Simulation summary

Crystal  Symmetry  System  Method  Remark  Result
CsHgSe₃Y  Cmcm  at a temperature of 300 K  r2SCAN+rVV10  -  phononic part of the thermal conductivity for heat flow along the crystallographic a axis 1.5 W m⁻¹ K⁻¹; b-axis lattice thermal conductivity 0.50 W m⁻¹ K⁻¹; κL,c 1.2 W m⁻¹ K⁻¹
Bi4TeS5  C2/m  -  HSE06 + SOC  -  σ/τ (undoped, best-conducting axis, 300 K) 0.0095 ×10¹⁸ per Ω m s; σ/τ (undoped, best-conducting axis, 600 K) 0.70 ×10¹⁸ per Ω m s; σ/τ (undoped, best-conducting axis, 900 K) 3.6 ×10¹⁸ per Ω m s; second-highest principal conductivity over scattering time at 300 K without doping 0.0046 ×10¹⁸ per Ω m s; second-highest principal conductivity over scattering time at 600 K without doping 0.47 ×10¹⁸ per Ω m s; second-highest principal conductivity over scattering time at 900 K without doping 2.8 ×10¹⁸ per Ω m s
B₂Ir₃Y  P6/mmm  -  DFT (r2SCAN)  -  high-energy cut-off of the phonon spectrum 90 meV
In₄Se₈Sn  R3m  -  r2SCAN+rVV10  without LO-TO splitting  highest Γ-point phonon frequency 220 1/cm